Computed values

Task: estimate the PBEsol result for vacancy-ordered double perovskite cesium hexaiodotellurate(IV) (biaxial ε∥ = +1.6%, (001) plane).
Answer: strain energy 0.940 meV/atom and average in-plane stress (tensile positive) 0.219 GPa